Calculated properties

We ran HSE06 on monoclinic Ba2Ga2SiO7(100) (space group P21) (half a plane of Ba termination above O, from the bulk band edges) and found that its ionization potential (IP) is 3.58 eV. When orthorhombic CdZnSe2(015) (space group Pnma) (CdSe termination above Se, from the bulk band edges) is calculated with HSE06, the ionization potential (IP) is 5.67 eV. We ran r2SCAN on α-caesium bifluoride(100) (F termination above CsH, from the bulk band edges) and found that its ionization potential (IP) is 7.89 eV. We ran HSE06 on hexagonal ScGaO3(10-10) (space group P63cm) (O termination above ScGaO, O and ScGaO3, from the bulk band edges) and found that its ionization potential (IP) is 7.04 eV. We ran HSE06 on cubic Rb2KBiF6(100) (space group Fm-3m) (F termination above 2 Rb, from the bulk band edges) and found that its ionization potential (IP) is 6.65 eV. We ran r2SCAN on tetragonal Ag2ZrF6(001) (space group P42/mnm) (Ag termination above 2 F, from the bulk band edges) and found that its ionization potential (IP) is 5.80 eV. We ran r²SCAN+rVV10 on monoclinic Ag2SiTe3(100) (space group P21/c) (AgTe termination above Ag, from the bulk band edges) and found that its ionization potential (IP) is 5.08 eV. When monoclinic CsTi2Cl7(001) (space group P21/m) (CsCl3 termination above Ti2Cl, from the bulk band edges) is calculated with r²SCAN+U+rVV10, the ionization potential (IP) is 5.93 eV.